Computed values

1. Bi<sub>3</sub>Cd<sub>2</sub>Mg<sub>2</sub>Cs (P4mm, tetragonal): PBEsol VRH shear modulus G 7.10 GPa, Hill Young's modulus E<sub>H</sub> 19.33 GPa, elastic modulus C<sub>11</sub> 47.47 GPa, elastic modulus C<sub>12</sub> 14.41 GPa, elastic modulus C<sub>13</sub> 16.19 GPa, elastic modulus C<sub>33</sub> 26.95 GPa
2. AuBa<sub>2</sub>Sb (Fm-3m, cubic), under biaxial strain of +1.5% in the (001) plane: r2SCAN atomic volume 36.1 Å3/atom
3. ZnRh<sub>2</sub>TiLa (I-4m2, tetragonal): r2SCAN N(E) within ~0.2 eV of E<sub>F</sub> 0.617 states/eV per atom
4. Au<sub>2</sub>CuPt<sub>6</sub>La<sub>3</sub> (C2/m, monoclinic): PET-OMat-S (machine-learned potential) VRH shear modulus G 21.10 GPa, Hill Young's modulus E<sub>H</sub> 59.84 GPa, highest zone-center phonon frequency of the computed cell 160.5 cm-1, Poisson's ratio (Voigt–Reuss–Hill average) 0.418, polycrystalline longitudinal elastic wave velocity v<sub>l</sub> 3.208 km s⁻¹, polycrystalline shear wave velocity 1.203 km s⁻¹
5. Ga<sub>2</sub>S<sub>2</sub>BrI (Pmm2, orthorhombic): rVV10 (remark: doubtful) average electron effective mass 0.96 mₑ
6. InScS<sub>2</sub> (P6<sub>3</sub>/mmc, hexagonal), under biaxial strain of -4.5% in the (0001) plane: HSE06 lowest zone-center optical phonon frequency (negative if imaginary) 30.33 cm-1
7. KAsO3 (R-3): PBEsol average electron effective mass 0.48 mₑ
8. 1T-HfS2 (P-3m1), at 8 GPa: PET-OMAD-S+D3(BJ) (machine-learned potential) atomic volume 18.0 Å3/atom